Computed values

[rev-vdW-DF2] single Cu-for-Al substitution 4.9 Å under the mixed Al–Sc termination of Al3Sc(111) (remark: this method missed its lab check on pure metals): energy to replace one aluminum atom with copper using the elemental solids as reservoirs = 0.30 eV
[LAK ΔSCF on r2SCAN geometries] a-InGaZnO4 (cooling rate 270 K/ps), Ga atom (with a share of the trapped electrons; neighbours O at 1.87, 1.89 and 1.96 Å; nearest metal In at 2.71 Å; 1.67 Å from the defect) at an O vacancy (charge 0; the missing O was bonded to 1 In and 2 Ga; nearest metals Ga at 1.7 Å, In at 2.0 Å, Ga at 2.1 Å, Ga at 3.0 Å and Zn at 3.3 Å) (remark: not checked against measurements; a learned potential made the glass): Ga 2p XPS binding energy shift vs. the mean over Ga atoms in the defect-free film = -0.81 eV
[transition-state theory on optB88-vdW//r2SCAN+rVV10] methylated amorphous SiO2 (a model of SiOCH), with 2.8 Si-CH3 and 1.4 OH per nm², HfCl4 adsorbed, 1.45 nm² cell, gas at 10 Pa (remark: not checked against measurements; one patch of a glass that a learned potential made; the slab may have a lower form): log10 θ_eq of the intact molecule at 250 °C, neglecting reactions = -3.8
[r2SCAN+rVV10] Si-doped polar orthorhombic HfO2 (Pca2₁) with Si on 6.25% of cation sites, (001) layer strained biaxially by +1%, random alloy modelled by a single Hf30Si2O64 SQS, no domain walls, long axis as 1 and polarization direction as 3, fluorite taken as the nonpolar reference (remark: not checked against measurements; the polar phase is strongly distorted): elastic constant C11 = 246 GPa, elastic constant C22 = 387 GPa, elastic constant C33 = 385 GPa, elastic constant C23 = 140 GPa, elastic constant C13 = 79 GPa, elastic constant C12 = 101 GPa
[PBE0-D3(BJ)] gaseous AuCl: magnitude of the dipole moment = 3.75 D, HOMO energy level = -8.01 eV, calculated ΔE_HOMO-LUMO = 4.24 eV, zero-point vibrational energy = 2.2 kJ mol⁻¹, S°(298 K) = 252 J/(mol K), harmonic frequency of the strongest IR band = 371 cm-1
[B2GP-PLYP-D3(BJ)//ωB97X-D3(BJ)] gaseous GaMe2(nBu), name: butyldimethylgallium (remark: not checked against measurements): adiabatic ionisation potential (AIP) = 7.93 eV
[r2SCAN meta-GGA] polar orthorhombic (Pca21) Hf0.5Zr0.5O2 with Gd on 6.25% of the cation sites and compensating vacancies on 1.56% of the O sites, (111) film at -1% biaxial strain, one quasi-random Hf15Zr15Gd2O63 cell, uniform polarization reversal with the polar and spacer layers swapping roles (remark: not checked against measurements): activation barrier for ferroelectric switching = 49.0 meV per formula unit, relative energy of the reversed state (initial state = 0, dopants not redistributed) = 19.7 meV per formula unit, spontaneous polarisation along c, taken as half the switched charge = 48.9 μC/cm²
[HSE06 on r2SCAN+rVV10 geometries] a free-standing (100) film of 6 cation layers cut from monoclinic (P21/c) Hf0.5Zr0.5O2, Hf and Zr in alternate planes, with 1 × (O replaced by 2 F) on each face per 27 Å² cell (remark: not checked against measurements; the k-mesh can miss a band edge): ionization potential (IP) at the face with the higher vacuum level = 9.93 eV, IE (lower-E_vac face) = 9.80 eV, higher-vacuum-level-side electron affinity = 4.45 eV, electron affinity χ at the face with the lower vacuum level = 4.33 eV, calculated band gap E_g (counting any surface states) = 5.47 eV